monoclinic Nb4V2C3(110) surface in C2/m, #12, 9.0 Å slab; r²SCAN; vacuum work function 3.1 eV
orthorhombic ZrAs2 in Pnma, #62; PBEsol (remark: doubtful: it includes the strain energy of another functional's geometry); formation energy from the elements -0.9 eV atom⁻¹
CuPt-ordered GaAlAs2(11-20) surface, 16.0 Å slab; PBEsol; VBM depth below vacuum 5.1 eV
monoclinic In5PAs4 in Cm, #8, Ga substitutional on In (Ga_In) (site 2 of 5), 1-in-15 replacement; PBE (remark: doubtful: it includes the strain energy of another functional's geometry); ΔE_sub -0.2 eV
Mg3P2 in Pn-3m, (111) surface, 13.8 Å film; PBEsol; calculated lowest direct band-gap energy E_dir 1.240 eV [expt.: bulk Mg3P2 (Ia-3): band gap 1.6 eV (approximate value)]
trigonal Ga2AlP3 in P3m1, #156, neutral vacancy on the Al sublattice (V_Al) (site 2 of 2), 48-atom supercell; HSE06 (remark: doubtful: the moment doesn't fit the electron count, so bands are partly filled on this k-mesh); calculated maximum gap around the Fermi energy 1.112 eV; calculated occupied-unoccupied gap 0.000 eV; total spin moment per cell 1.5 Bohr magnetons; maximum local spin moment 0.278 Bohr magnetons
TiNi2Al in Fm-3m; EAM (force field); mean atomic volume 14 Å3/atom
wurtzite InN in P63mc, (11-20) surface, 3.6 Å film; PBE+D3(BJ) (remark: doubtful: it includes the strain energy of another functional's geometry); surface energy γ 1.4 J m-2